| formula | symmetry | system | functional | remark | result |
|---|---|---|---|---|---|
| GaHf₄N₃ | P6₃/mmc | - | r²SCAN | - | shear modulus μ 132 GPa; tensile modulus 327 GPa |
| Sr₂₃CuHf₄O₃₂ | Cm | (001) facet | r²SCAN | may be polar | surface energy γ 0.66 J/m^2 |